When BiCl3 (phase not stated) is measured, the formation enthalpy is -379.1 kJ/mol, or -0.9823 eV/atom (298 K). bismuth chloride (space group R-3, no. 148) was studied in r2SCAN+D4, where its ΔH<sub>f</sub> equals -1.19 eV atom⁻¹. CsB3S5 (space group C2) was studied in PBE, where its ΔH<sub>f</sub> equals -0.64 eV atom⁻¹. MnTi<sub>2</sub>Cl<sub>6</sub> (space group P-31m, no. 162) was studied in r2SCAN+U, where its ΔH<sub>f</sub> equals -1.79 eV atom⁻¹. BiSiTe<sub>3</sub> (space group R-3, no. 148) was studied in r2SCAN+rVV10, where its ΔH<sub>f</sub> equals -0.22 eV atom⁻¹. RaO<sub>2</sub> (space group I4/mmm, no. 139) was studied in r²SCAN, where its ΔH<sub>f</sub> equals -1.97 eV atom⁻¹. YWO<sub>3</sub>N (space group Pc, no. 7) was studied in r2SCAN+rVV10, where its ΔH<sub>f</sub> equals -2.59 eV atom⁻¹. AlOF (space group P3m1) was studied in r2SCAN+D4, where its ΔH<sub>f</sub> equals -3.35 eV atom⁻¹. Ca2Fe7O11 (space group P-1) was studied in r2SCAN+U, where its ΔH<sub>f</sub> equals -1.95 eV atom⁻¹. Within r2SCAN+U, RbK2Mn2F7 (space group I4/mmm, no. 139) is found to have a ΔH<sub>f</sub> of -3.02 eV atom⁻¹. RbVMoCl6 (space group P312) was studied in r2SCAN+U+rVV10, where its ΔH<sub>f</sub> equals -1.63 eV atom⁻¹. CaTiIrO<sub>6</sub> (space group P2<sub>1</sub>, no. 4) was studied in r2SCAN+rVV10, where its ΔH<sub>f</sub> equals -2.20 eV atom⁻¹. RbPuO<sub>4</sub> (space group Pmmm, no. 47) was studied in r²SCAN, where its ΔH<sub>f</sub> equals -2.34 eV atom⁻¹. V<sub>5</sub>O<sub>6</sub> (space group C2/m, no. 12) was studied in r²SCAN, where its ΔH<sub>f</sub> equals -2.46 eV atom⁻¹. Na3Fe2O6 (space group C2) was studied in r²SCAN, where its ΔH<sub>f</sub> equals -1.57 eV atom⁻¹. UIrSn (space group P-62m, no. 189) was studied in r²SCAN, where its ΔH<sub>f</sub> equals -0.67 eV atom⁻¹. Within r²SCAN, U2Co2Sn (space group P4/mbm) is found to have a ΔH<sub>f</sub> of -0.14 eV atom⁻¹. Tl<sub>2</sub>Ca<sub>2</sub>SnS<sub>4</sub> (space group P-3m1, no. 164) was studied in r2SCAN+rVV10, where its ΔH<sub>f</sub> equals -1.31 eV atom⁻¹. LiMg<sub>2</sub>IO<sub>6</sub> (space group R3, no. 146) was studied in PBE, where its ΔH<sub>f</sub> equals -1.59 eV atom⁻¹. Li<sub>11</sub>Mn<sub>5</sub>SbO<sub>18</sub> (space group C2, no. 5) was studied in r2SCAN+U, where its ΔH<sub>f</sub> equals -2.15 eV atom⁻¹. chromium oxybromide (space group Pmmn, no. 59) was studied in r2SCAN+rVV10, where its ΔH<sub>f</sub> equals -1.80 eV atom⁻¹. Within r²SCAN, RhV<sub>2</sub>O<sub>5</sub>F (space group Pmn2<sub>1</sub>, no. 31) is found to have a ΔH<sub>f</sub> of -2.23 eV atom⁻¹. Within r2SCAN+D4, sulfur dibromide (space group I-42d, no. 122) is found to have a ΔH<sub>f</sub> of 0.07 eV atom⁻¹. When NdTe (Fm-3m) is measured, the formation enthalpy is -72 kcal/mol (298 K). Within r²SCAN, neodymium monotelluride (space group Fm-3m, no. 225) is found to have a ΔH<sub>f</sub> of -1.68 eV atom⁻¹. Within r²SCAN, MgBeZnAs<sub>2</sub> (space group P3m1, no. 156) is found to have a ΔH<sub>f</sub> of -0.39 eV atom⁻¹.